Task: estimate the the Bethe-Salpeter equation (on r2SCAN's bands) result for B2O6RhSc (R-3).
Answer: BSE-calculated electron–hole binding energy of the lowest-lying spin-singlet exciton 1.813 eV, energy of the first bright exciton relative to the lowest singlet exciton 1527 meV, splitting between the lowest singlet and the first non-dark singlet 1392 meV, first bright exciton's total oscillator strength 0.13 per nm³, oscillator strength f of the lowest-energy bright exciton, maximized over light polarization 0.2 per nm³ and singlet–triplet energy gap ΔE_ST 525.6 meV

Task: estimate the the Bethe-Salpeter equation (on r2SCAN's bands) result for Cs3CdH5 (cesium cadmium hydride) (I4/mcm).
Answer: BSE-calculated electron–hole binding energy of the lowest-lying spin-singlet exciton 0.457 eV

Q: What does the Bethe-Salpeter equation (on r2SCAN's bands) give for Hg2MoO4·H2O (P1)?
A: The BSE-calculated electron–hole binding energy of the lowest-lying spin-singlet exciton is 0.524 eV, the energy of the first bright exciton relative to the lowest singlet exciton is 0.000 meV, the splitting between the lowest singlet and the first non-dark singlet is 0.000 meV, the first bright exciton's total oscillator strength is 2.85 per nm³, the oscillator strength f of the lowest-energy bright exciton, maximized over light polarization is 8.6 per nm³ and the singlet–triplet energy gap ΔE_ST is 318.2 meV.

Q: What does the Bethe-Salpeter equation (on r2SCAN's bands) give for KOsInH6 (potassium osmium indium hydride) (F-43m)?
A: The BSE-calculated electron–hole binding energy of the lowest-lying spin-singlet exciton is 0.381 eV, the energy of the first bright exciton relative to the lowest singlet exciton is 85 meV, the first bright exciton's total oscillator strength is 2.55 per nm³ and the singlet–triplet energy gap ΔE_ST is 105.4 meV.

Task: estimate the the Bethe-Salpeter equation (on r2SCAN's bands) result for Ba2SrCl6 (P-62m).
Answer: BSE-calculated electron–hole binding energy of the lowest-lying spin-singlet exciton 0.618 eV and singlet–triplet energy gap ΔE_ST 30.5 meV

Task: estimate the the Bethe-Salpeter equation (on r2SCAN's bands) result for Ag2InRhF8 (silver indium rhodium fluoride) (P-1).
Answer: BSE-calculated electron–hole binding energy of the lowest-lying spin-singlet exciton 2.594 eV, energy spacing from the lowest singlet (S_1) to the first bright excitonic state 2038 meV, first bright exciton's total oscillator strength 0.43 per nm³, oscillator strength f of the lowest-energy bright exciton, maximized over light polarization 1.3 per nm³ and singlet–triplet energy gap ΔE_ST 601.4 meV

Task: estimate the the Bethe-Salpeter equation (on r2SCAN's bands) result for Br4SW (I4) (gap: HSE06).
Answer: BSE-calculated electron–hole binding energy of the lowest-lying spin-singlet exciton 1.138 eV, energy of the first bright exciton relative to the lowest singlet exciton 501 meV, first bright exciton's total oscillator strength 1.64 per nm³, oscillator strength f of the lowest-energy bright exciton, maximized over light polarization 2.5 per nm³ and singlet–triplet energy gap ΔE_ST 634.5 meV

Q: What does the Bethe-Salpeter equation (on r2SCAN's bands) give for PbFCl-type BaClH?
A: The BSE-calculated electron–hole binding energy of the lowest-lying spin-singlet exciton is 0.512 eV, the energy of the first bright exciton relative to the lowest singlet exciton is 451 meV and the singlet–triplet energy gap ΔE_ST is 121.9 meV.

Task: estimate the the Bethe-Salpeter equation (on r2SCAN's bands) result for Br2F2Ti (I4/mmm).
Answer: BSE-calculated electron–hole binding energy of the lowest-lying spin-singlet exciton 0.901 eV and singlet–triplet energy gap ΔE_ST 5.2 meV

Q: What does the Bethe-Salpeter equation (on r2SCAN's bands) give for rutile TiO2 (P42/mnm)?
A: The BSE-calculated electron–hole binding energy of the lowest-lying spin-singlet exciton is 0.228 eV and the singlet–triplet energy gap ΔE_ST is 5.0 meV.
In experiments on TiO2 (P42/mnm), the exciton binding energy is 4 meV, or 0.004 eV (rutile, 1.6 K, approximate, 1s exciton peak below main edge, wavelength-modulated optical absorption).

Q: What does the Bethe-Salpeter equation (on r2SCAN's bands) give for RbSb2F11 (P-1) (gap: G0W0)?
A: The BSE-calculated electron–hole binding energy of the lowest-lying spin-singlet exciton is 2.947 eV, the energy of the first bright exciton relative to the lowest singlet exciton is 617 meV, the splitting between the lowest singlet and the first non-dark singlet is 302 meV, the first bright exciton's total oscillator strength is 0.16 per nm³, the oscillator strength f of the lowest-energy bright exciton, maximized over light polarization is 0.5 per nm³ and the singlet–triplet energy gap ΔE_ST is 311.9 meV.

Task: estimate the the Bethe-Salpeter equation (on r2SCAN's bands) result for anti-CdCl2-type Cs2O.
Answer: BSE-calculated electron–hole binding energy of the lowest-lying spin-singlet exciton 0.358 eV, energy of the first bright exciton relative to the lowest singlet exciton 0.000 meV, first bright exciton's total oscillator strength 0.76 per nm³ and singlet–triplet energy gap ΔE_ST 15.8 meV

Q: What does the Bethe-Salpeter equation (on r2SCAN's bands) give for CoPS4 (C2/m)?
A: The BSE-calculated electron–hole binding energy of the lowest-lying spin-singlet exciton is 0.259 eV and the singlet–triplet energy gap ΔE_ST is 247.0 meV.

Q: What does the Bethe-Salpeter equation (on r2SCAN's bands) give for LiNbWO6 (lithium niobium tungsten oxide) (R3)?
A: The BSE-calculated electron–hole binding energy of the lowest-lying spin-singlet exciton is 0.742 eV, the energy of the first bright exciton relative to the lowest singlet exciton is 145 meV, the first bright exciton's total oscillator strength is 0.11 per nm³, the oscillator strength f of the lowest-energy bright exciton, maximized over light polarization is 0.2 per nm³ and the singlet–triplet energy gap ΔE_ST is 321.4 meV.

Q: What does the Bethe-Salpeter equation (on r2SCAN's bands) give for LiCuS (Cmme)?
A: The BSE-calculated electron–hole binding energy of the lowest-lying spin-singlet exciton is 0.244 eV, the energy of the first bright exciton relative to the lowest singlet exciton is 0.000 meV, the splitting between the lowest singlet and the first non-dark singlet is 0.000 meV, the first bright exciton's total oscillator strength is 0.99 per nm³, the oscillator strength f of the lowest-energy bright exciton, maximized over light polarization is 3.0 per nm³ and the singlet–triplet energy gap ΔE_ST is 29.4 meV.

Q: What does the Bethe-Salpeter equation (on r2SCAN's bands) give for Cl2Li5N (R-3m)?
A: The BSE-calculated electron–hole binding energy of the lowest-lying spin-singlet exciton is 0.473 eV, the energy of the first bright exciton relative to the lowest singlet exciton is 0.000 meV, the first bright exciton's total oscillator strength is 1.05 per nm³ and the singlet–triplet energy gap ΔE_ST is 68.9 meV.